Simulation summary

Formula  System  Functional  Remark  Solute binding energy relative to a substitutional site in bulk Ru, negative if bound [eV]
P at the coincidence interface of Ru(0001) with two sheets of graphene  substituting for Ru 1.2 Å from the interface plane, one solute atom per 0.82 nm², matched at 13:16 surface cells, rotated by 13.9°, graphene strained by -1% and -1%  r2SCAN+rVV10  not checked against measurements; an idealized interface, with no sites tried inside the graphene  -1.76
Ni at the coincidence interface of Ru(0001) with TiN(001)  substituting on the most open Ru site, one solute atom per 1.01 nm², matched at 16:11 surface cells, rotated by 4.3°, TiN strained by 3.1% and -0.2%  DFT-r2SCAN  not checked against measurements; an idealized interface, with no sites tried inside the TiN  -0.02